Computed values

WFeCo2P2 in Pmc21, No. 26, -1.5% biaxial strain in the (001) plane by MACE-MPA-0 (machine-learned potential) => energy relative to the unstrained cell 6.099 meV/atom, mean in-plane stress, positive in tension -5.816 GPa
trigonal Se by PBE+D3(BJ) => bulk modulus 29 GPa [experimental value: bulk modulus = 9.1 GPa (hexagonal, 298 K)]
Mg3SnGe2Si2N8 in P1, No. 1 by PET-OMat-S (machine-learned potential) => shear modulus (Hill average) 78.20 GPa, Young's modulus (Hill average) 197.5 GPa, Poisson's ratio (Hill average) 0.263, longitudinal speed of sound in a polycrystal 7.510 km/s, transverse speed of sound in a polycrystal 4.259 km/s, elastic Debye temperature 613.1 K
ordered W0.25Mo0.75Se2 in P-6m2, No. 187 by rev-vdW-DF2 => density 7.428 g/cm³, mean distance to the nearest neighbour 2.541 Å, lattice constant a 3.303 Å, lattice constant c 26.11 Å, mean distance from the Se site to its 3 nearest neighbours 2.541 Å
AgCrS2 in C2/m, No. 12, -2.4% biaxial strain in the (001) plane by PBEsol => net magnetic moment 0.00 μB per atom
GdCuInO4 in I4mm, No. 107 by TPSS => net magnetic moment 0.99 μB per atom
CoHgPb4 in I422, No. 97 by SevenNet-0 (machine-learned potential) => shear modulus (Hill average) 5.94 GPa, Young's modulus (Hill average) 17.13 GPa, elastic constant C11 50.61 GPa, elastic constant C12 43.96 GPa, elastic constant C13 45.93 GPa, elastic constant C33 83.86 GPa
Rb2PtGe2 in P-3m1 by LDA => volume 38.6 Å³ per atom
Rb2InGaSe4 in I-42m, No. 121 by MACE-MPA-0 (machine-learned potential) => lowest optical phonon at the zone centre (negative if imaginary) 41.66 cm⁻¹
NbP in I41md by PBEsol => volume 15.5 Å³ per atom
InGaAl2S6 in R3, No. 146 by MACE-MPA-0 (machine-learned potential) => shear modulus (Hill average) 25.14 GPa, Young's modulus (Hill average) 68.49 GPa, elastic constant C11 139.3 GPa, elastic constant C12 74.64 GPa, elastic constant C13 46.01 GPa, elastic constant C33 136.3 GPa
MgIn3 in P4/mmm, No. 123, started as P4/mmm by LDA (remark: doubtful) => lowest optical phonon at the zone centre (negative if imaginary) 36.60 cm⁻¹